First-principles data

| crystal | symmetry | case | method | remark | result | measured |
|---|---|---|---|---|---|---|
| Ru2Al3 | I4/mmm | - | LDA (VWN)+SOC | - | density of states N(E) averaged over approximately EF ± 0.2 eV 0.278 states/eV per atom | - |
| Ta8Si7C | Fm-3m | - | DFT (PBE) | - | crystallographic density Dx 10.42 g/cm^3; average nearest-neighbor distance ⟨dNN⟩ 2.430 Å; lattice constant a 10.18 Å; mean interatomic distance between carbon and its 6 nearest neighbouring atoms 2.237 Å; mean interatomic distance between silicon and its 6 nearest neighbouring atoms 2.601 Å | - |
| Al6AsN3P2 | P31m | - | RPBE+D3 | doubtful: it includes the strain energy of another functional's geometry | E_f -0.62 eV atom⁻¹ | - |
| CdPbSTe (11-20) | R3m | 8.5 Å thick film | DFT (PBEsol) | doubtful: it includes the strain energy of another functional's geometry | specific surface energy 0.24 J/m² | - |
| Pb3SSe2 (001) | Immm | 6.4 Å thick film | revTPSS | doubtful: it includes the strain energy of another functional's geometry | specific surface energy 0.54 J/m² | - |
| Ga2InN3 (010) | Imm2 | 20.0 Å thick film | DFT (PBEsol) | doubtful: it includes the strain energy of another functional's geometry | specific surface energy 1.85 J/m² | - |
| chromium nitride | I4/mmm | - | LAK | doubtful | density of states N(E) averaged over approximately EF ± 0.4 eV 0.049 states/eV per atom | - |
| Sb6SeTe8 | Cm | neutral vacancy on the Te sublattice (site 4 of 5), 30 atoms per supercell, pure elements as reference | PET-MAD-S 1.6 (machine-learned potential) | doubtful: it includes the strain energy of another functional's geometry | formation energy 1.42 eV | - |
| zinc-blende InSb | F-43m | neutral In vacancy, 32-atom cell | DFT (PBE) | doubtful | M_tot per cell 0.002 μ_B; maximum spin magnetic moment on a single atom 0.000 μ_B | - |
| Mg2SSe | P3m1 | (11-20) surface, 6.2 Å film | HSE06@PBE | - | IP 6.78 eV | - |
| O4TiW (100) | I-4m2 | 3.9 Å thick film | DFT (PBEsol) | - | work function 4.01 eV | - |
| AlBN2 | P3m1 | neutral B-on-Al antisite, 36 atoms per supercell, pure elements as reference | DFT (PBE) | doubtful: it includes the strain energy of another functional's geometry | formation energy -0.05 eV | - |
| MoSi6W2 (001) | C222 | 19.8 Å thick film | HSEsol | - | computed electronic band gap 0.00 eV | - |
| ZrTiSe4 | P2/m | sheet, 2 layers | DFT (LDA) | doubtful | density of states N(E) averaged over approximately EF ± 0.2 eV 0.170 states/eV per atom | - |
| wurtzite AlAs | P63mc | neutral As vacancy, 36-atom cell, As-rich | DFT (LDA) | doubtful: it includes the strain energy of another functional's geometry | formation energy 3.90 eV | - |
| titanium trichloride | - | 2D slab | hybrid DFT (HSE06) | doubtful | computed maximum gap around the Fermi energy 2.567 eV | - |
| ordered Sc0.25In0.5Al0.25N | Pmmm | - | PBEsol0 | doubtful: it includes the strain energy of another functional's geometry | ΔH_mix relative to Sc3AlN4 (Pmmm) and In3AlN4 (Pmmm) 38.35 meV atom⁻¹ | - |
| L10 NiPt (110) | P4/mmm | 5.8 Å thick film | DFT (PBE) | - | magnetic moment per atom 0.57 μB per atom | - |
| CrGeTe3 | R-3 | 2D slab, 2 monolayers | HSEsol | - | computed electronic band gap 0.91 eV | bulk CrGeTe3 (R-3): band gap = 0.6 eV (indirect, approximate) |
| CNNb2 (010) | Pmmn | 8.8 Å thick film | PET-OMAD-S (machine-learned potential) | - | specific surface energy 1.33 J/m² | - |
| rock-salt titanium nitride (001) | Fm-3m | 4.2 Å thick film | DFT (r2SCAN) | - | density of states N(E) averaged over approximately EF ± 0.2 eV 0.525 states/eV per atom | - |
| cadmium hafnate (11-20) | R3c | 5.5 Å thick film | DFT (PBEsol) | - | conduction band minimum below the vacuum level 3.93 eV | - |
| AgPdAl2 | Fm-3m | (110) surface, 4.4 Å film | DFT (r2SCAN) | - | work function 4.63 eV | - |
| zinc-blende ZnO (110) | - | 8.1 Å thick film | HSE06@PBE | - | IP 7.48 eV | ZnO (P63mc): ionisation energy = 7.82 eV (photoemission threshold) |